First-principles data

With r2SCAN meta-GGA, we obtain for the P impurity occupying Si site 1 in the amorphous Ti0.50Si0.50 contact film on Si (sample 7, neighbouring atoms: 3 Ti and 2 Si) an excess volume introduced by the dopant of 0.224 Å3, an energy remaining after the dopant is removed of 0.00035 eV and an absolute residual volume change after dopant removal of 0.058 Å3.